First-principles data

formula & symmetry & method & theoretical bandgap [eV] \\
\hline
Y2IrGe & P2_1/m, no. 11 & r2SCAN meta-GGA & 0.0 \\